Calculated properties

Task: estimate the r2SCAN+rVV10//rev-vdW-DF2 result for the elementary reaction Ru(CH₃C(CH₂)CH₃)F₄* → RuF₄* + CH₃C(CH₂)CH₃* on the Al termination of RuAl(100) (remark: this method puts whole depositions too far uphill).
Answer: surface reaction energy ΔE, each adsorbate in its own cell 0.77 eV

Task: estimate the PBE0-D3(BJ)//ωB97X-D3(BJ) result for the gas-phase dissociative ionization e⁻ + ZrCl3(NEtMe) → ZrCl2(NEtMe)⁺ (rearranged) + Cl + 2 e⁻ (remark: not checked against measurements).
Answer: thermochemical threshold at 0 K 11.53 eV